Computed values

crystal, system, method, remark, enthalpy change of the reaction at 298 K [eV]
reaction 2 MoO2Br2(g) + SiH(CH3)3(g) → Mo(s) + MoOBr2(g) + SiBr2(g) + 3 CO(g) + 5 H2(g), -, ωB97M-V with measured sublimation enthalpies, this method missed its lab check, 5.67
reaction Ru(MeCp)2(g) + 24 H2O(g) → Ru(s) + 12 CO2(g) + 31 H2(g), -, ωB97M-V with measured sublimation enthalpies, this method missed its lab check, 10.09
reaction Rh(C2H4)2Cp(g) + 9 NH3(g) → Rh(s) + 9 HCN(g) + 31/2 H2(g), -, ωB97M(2) with measured sublimation enthalpies, the same calculation in ωB97M-V missed its lab check, 14.95
"gas-to-solid reaction forming one TiSi2(s) from TiI4(g) and 2 Si2H6(g), with 2 SiI2(g) and 6 H2(g) as by-products", -, ωB97M(2) with measured sublimation enthalpies and rev-vdW-DF2's formation energy of the solid, the same calculation in ωB97M-V missed its lab check, 2.00
reaction Cu(dmap)2(g) + 4 [AlH(CH3)2]2(g) → CuAl2(s) + 2 Al(dmap)(CH3)2(g) + 4 Al(CH3)3(g) + 4 H2(g), dmap: 1-dimethylamino-2-propoxide, ωB97M-V with measured sublimation enthalpies and rev-vdW-DF2's formation energy of the solid, this method missed its lab check, -2.84
reaction Mo(N(CH3)2)4(g) + 2/3 Si3H8(g) → MoSi2(s) + 4 CH3NCH2(g) + 14/3 H2(g), -, ωB97M(2) with measured sublimation enthalpies and rev-vdW-DF2's formation energy of the solid, the same calculation in ωB97M-V missed its lab check, 0.31
reaction TiCpCl3(g) + 12 Al(CH3)2Cl(g) + 5 H2(g) → Al3Ti(s) + 6 Al(CH3)Cl2(g) + 3 AlCl(g) + 23 CH3(g), -, ωB97M-V with measured sublimation enthalpies and rev-vdW-DF2's formation energy of the solid, this method missed its lab check, 42.33
reaction IrCp(CO)2(g) + 1/2 CH3CH2OH(g) → Ir(s) + CpH(g) + 1/2 CH3CHO(g) + 2 CO(g), -, ωB97M(2) with measured sublimation enthalpies, the same calculation in ωB97M-V missed its lab check, 1.94
the reaction NiCp(NO)(g) + 2 SiH3N(CH3)2(g) → NiSi2(s) + 2 CH3NCH2(g) + 2 C2H2(g) + CO(g) + 9/2 H2(g) + 1/2 N2(g), -, ωB97M-V with measured sublimation enthalpies and rev-vdW-DF2's formation energy of the solid, this method missed its lab check, 2.43